Computed values

crystal & space group & case & method & result \\
\hline
CrMnTe$_{2}$ & No. 44 & - & LDA & density of states within about 0.2 eV of the Fermi level 0.727 states/eV per atom; spin polarisation near the Fermi level 1.62 %; largest spin moment on one atom 3.628 μB \\
Li$_{5}$InP & No. 123 & lattice fixed to that of Pd$_{5}$InP & PBE & density of states within about 0.2 eV of the Fermi level 0.468 states/eV per atom \\